Calculated properties

formula & symmetry & system & method & result \\
\hline
Al1 Fe3 & - & thin (101̄0)-oriented layer, about 9 Å thick ({10-10} on the underlying hexagonal axes), with Ni for the outermost Fe & PBEsol & WF 4.65 eV \\
Al1 Ge2 Nd1 & P3̄m1, No. 164 & - & HSE06 & calculated band gap 0.00 eV \\
Na2 Rb1 Se4 Ta1(100) surface & I4̄2m, No. 121 & 15.1 Å film & HSE06 & mean nearest-neighbour (NN) spacing 2.653 angstrom; z_max − z_min of the slab's atomic positions 14.34 angstrom; shortest interatomic contact 2.364 angstrom \\
C6 Hf2 Nb7 & P1, No. 1 & - & r²SCAN & D(E) averaged from about 0.4 eV below to about 0.4 eV above E_F 0.299 states/eV per atom \\